crystal & symmetry & case & theory & smallest-magnitude principal ⁹Be hyperfine value [MHz] & principal hyperfine value of Be-9, middle in magnitude [MHz] & largest in absolute value of the three ⁹Be principal hyperfine couplings [MHz] \\
\hline
wurtzite AlN & P6₃mc & Ca_Al–Be_Al pair, charge -1, spin 1/2, about C1 symmetry, nucleus: Be with 4 N at 1.79 to 1.82 Å, part of the defect, 1.79 Å from the atom with the most spin & HSE & 2.69 & 5.15 & 6.07 \\